Q: What does GAM give for Co6Pd2FeNi [Amm2]?
A: The density of states within about 0.2 eV of the Fermi level is 0.892 states/eV per atom, the spin polarisation near the Fermi level is -71.38 % and the largest spin moment on one atom is 2.953 μB.

Task: estimate the DFT-PBEsol result for trigonal Rh<sub>2</sub>Al<sub>2</sub>Sn [P-3m1].
Answer: density of states within about 0.2 eV of the Fermi level 0.436 states/eV per atom, shear modulus (Hill average) 63.72 GPa, Young's modulus (Hill average) 168.4 GPa, elastic constant C11 253.6 GPa, elastic constant C12 108.5 GPa and elastic constant C13 108.5 GPa

Task: estimate the DFT-PBEsol result for tetragonal NpOs<sub>2</sub>Si<sub>2</sub> [I4/mmm].
Answer: density of states within about 0.2 eV of the Fermi level 2.094 states/eV per atom, spin polarisation near the Fermi level 72.66 %, shear modulus (Hill average) 65.72 GPa, Young's modulus (Hill average) 177.2 GPa, elastic constant C11 242.1 GPa and elastic constant C12 185.9 GPa

Task: estimate the vdW-DF-cx result for tetragonal VRuCu<sub>2</sub> [P4/mmm].
Answer: density of states within about 0.2 eV of the Fermi level 0.753 states/eV per atom, mean Fermi velocity 3.000 10⁵ m/s, spin polarisation near the Fermi level -2.85 % and largest spin moment on one atom 0.149 μB

Q: What does DFT (r2SCAN) give for tetragonal Sc<sub>5</sub>PSe<sub>4</sub> [I4/m] (-1.6% uniaxial strain along [100])?
A: The density of states within about 0.2 eV of the Fermi level is 0.468 states/eV per atom, the energy relative to the unstrained cell is 2.439 meV/atom and the uniaxial stress, positive in tension is -2.364 GPa.

Task: estimate the DFT (r2SCAN) result for C15 ZrCo2 [Fd-3m].
Answer: density of states within about 0.2 eV of the Fermi level 1.217 states/eV per atom, shear modulus (Hill average) 92.30 GPa, Young's modulus (Hill average) 240.1 GPa, elastic constant C11 302.2 GPa, elastic constant C12 150.5 GPa and elastic constant C44 105.3 GPa
In experiments on ZrCo2 (Fd-3m), the C11 is 233 GPa.

Q: What does DFT (r2SCAN) give for Hf6HgBi2 [P-62m]?
A: The density of states within about 0.2 eV of the Fermi level is 0.505 states/eV per atom.

Q: What does DFT (r2SCAN) give for trigonal YScAu<sub>2</sub>Si<sub>2</sub> [P3m1] (at 4 GPa)?
A: The density of states within about 0.2 eV of the Fermi level is 0.446 states/eV per atom.

Q: What does DFT (LDA) give for hexagonal Ta<sub>2</sub>WN<sub>3</sub> [P-6]?
A: The density of states within about 0.2 eV of the Fermi level is 0.385 states/eV per atom.

Task: estimate the DFT (r2SCAN) result for cubic CoNi [Pm-3m].
Answer: density of states within about 0.2 eV of the Fermi level 1.112 states/eV per atom, mean Fermi velocity 3.491 10⁵ m/s, spin polarisation near the Fermi level -73.22 %, largest spin moment on one atom 2.016 μB and energy relative to the P4/nmm structure 133.6 meV/atom
As measured, CoNi (Fm-3m) has an ordered moment of 1.8 μB (for Co, neutron diffraction).

Task: estimate the hybrid DFT (HSE06) result for cubic GdNi<sub>4</sub>In [F-43m] (on the lattice of UNi4In) (remark: doubtful).
Answer: density of states within about 0.2 eV of the Fermi level 0.468 states/eV per atom, spin polarisation near the Fermi level 8.95 % and largest spin moment on one atom 7.116 μB

Task: estimate the TPSS result for MnTe2 [P63mc].
Answer: density of states within about 0.2 eV of the Fermi level 0.458 states/eV per atom, spin polarisation near the Fermi level 58.88 % and largest spin moment on one atom 3.324 μB
When MnTe2 (cubic, Pa-3) is measured, the ordered moment is 5 μB (for Mn, 4.2 K).

Q: What does vdW-DF-cx give for CaIrPb2 [Cmcm]?
A: The density of states within about 0.2 eV of the Fermi level is 0.519 states/eV per atom.

Task: estimate the hybrid DFT (HSE06) result for orthorhombic NiFe<sub>3</sub>O<sub>6</sub> [Cmmm] (remark: not the ground state).
Answer: density of states within about 0.2 eV of the Fermi level 0.102 states/eV per atom, spin polarisation near the Fermi level -100 % and largest spin moment on one atom 2.625 μB

Task: estimate the DFT (LDA) result for tetragonal LuMn<sub>2</sub>Sn<sub>2</sub> [I4/mmm] (remark: not the ground state).
Answer: density of states within about 0.2 eV of the Fermi level 0.640 states/eV per atom, spin polarisation near the Fermi level -21.23 %, largest spin moment on one atom 2.264 μB, magnetocrystalline anisotropy (positive for an easy axis) 0.387 meV/atom, magnetocrystalline anisotropy per volume (positive for an easy axis) 3.214 MJ/m³ and orbital moment of the most magnetic element 0.028 μB

Task: estimate the hybrid DFT (HSE06) result for orthorhombic ordered ScSe<sub>0.2</sub>S<sub>0.8</sub> [Immm] (-0.5% uniaxial strain along [100]).
Answer: density of states within about 0.2 eV of the Fermi level 0.438 states/eV per atom, energy relative to the unstrained cell 0.147 meV/atom and uniaxial stress, positive in tension -0.424 GPa